First-principles data

Compound, Symmetry, Case, Method, Remark, Result
α-PbO2, Pbcn, -, r²SCAN, -, total magnetic moment per atom 0.00 μ_B/atom
cubic In2Ge2O7, -, (111) surface, r²SCAN, may be polar, surface energy σ 1.65 J m⁻²
MgPSe2S, C2/m, -, r2SCAN+rVV10, -, theoretical density 3.55 g/cm3; signed distance to the hull of all other phases (positive above) 3 meV/atom; atomization energy per atom 3.56 eV per atom
TbFe2B2, I4/mmm, no spin, r²SCAN, -, mean atomic volume 12.2 Å³/atom